Simulation summary

At the r²SCAN level, a (100)-oriented Sc4SiPS2 surface (space group I-4m2) (13.1 Å thick film) shows a computed energy band gap of 0.0 eV.
According to r²SCAN, a (010)-oriented Y2PtSi surface (space group Amm2) (7.9 Å thick film) has a computed energy band gap of 0.0 eV.